DFT results

an O vacancy with added 2 F near the interface of monoclinic HfO2(001) on amorphous SiO2 (2.0 Å into the amorphous SiO2 from interface 1) was studied in HISS (remark: one site in one model; shallow levels aren't counted), where its stable charge across the gap of monoclinic HfO2 equals 0.00 e.